First-principles data

With r²SCAN, we obtain for a Ga atom (bonded to 4 O at 1.81 to 1.85 Å) in a-InGaZnO4 (cooling rate 3 K/ps) (pristine structure from quench run 1) (remark: such values missed their lab check; a learned potential made the glass) a quadrupole coupling C_Q of ⁷¹Ga of -9.3 MHz and a field-gradient asymmetry η of 0.30. With r2SCAN+rVV10 on r2SCAN geometries, we obtain for the recoil ejection of O from the surface of SiO2(101) (α-cristobalite) with a surface Cl density of 4.9 nm⁻² (momentum imparted along the outward normal to O lying 1.87 Å below the uppermost atom and held to the surface by 2 O-Si bonds, 1.63 nm² surface cell at 0 K) (remark: not checked against measurements) a frozen-atom removal energy (to take neutral O far away with every atom frozen) of 9.45 eV. With rev-vdW-DF2//r2SCAN+rVV10, we obtain for C2H4 on a Si(100)-(2×1) slab whose dimer atoms each carry one Cl (coverage 0.85 per nm², reacted: 2 of its C on 1 Si, inserted into a surface bond, and in the surface 1 Si-Si bond opened) (remark: not checked against measurements; other products may be lower) a reactive adsorption energy from the gas (negative if exothermic) of -0.50 eV. With r²SCAN, we obtain for bcc Mo Σ5 (210)[001] symmetrical tilt grain boundary with Ru impurity (solute on the most highly compressed Mo site, 0.89 nm² of boundary per solute atom) (remark: this method missed its lab check) a segregation energy from a substitutional site in bulk Mo (negative if bound) of -0.74 eV.